First-principles data

compound, functional, remark, 0 K thermochemical limit for the reaction [eV]
the gas-phase dissociative ionization e⁻ + ScCl2(OSiMe3) → ScCl2⁺ + OSiMe3 + 2 e⁻, B2GP-PLYP-D3(BJ)//ωB97X-D3(BJ), not checked against measurements, 13.12